{"compound": "Ba10Al3Ge7", "space_group": "No. 193", "system": "(10-11) face, AlGe-terminated, with Ba beneath", "method": "r2SCAN meta-GGA", "work function [eV]": 2.6}
{"compound": "Ba2Si5N8", "space_group": "No. 31", "system": "N self-interstitial (N_i)", "method": "r²SCAN with HSE06 band edges", "emission width at 300 K (hole capture at charge -1) [eV]": 0.68}
{"compound": "A-type La2O3", "system": "Hf dopant on a La site paired with a N dopant on an O site (Hf_La–N_O)", "method": "HSE06 hybrid DFT", "remark": "the host may rearrange around Hf_La–N_O(+6); Hf_La–N_O(+6) may not be converged; the host may rearrange around N_O(+7); N_O(+7) may not be converged", "binding energy (positive if they attract) (Fermi level at the host's own trapped hole's level) [eV]": -0.14}
{"compound": "SmRhIn", "space_group": "No. 189", "system": "(11-21) face, RhIn-terminated, with Sm beneath", "method": "r2SCAN meta-GGA", "work function [eV]": 3.9}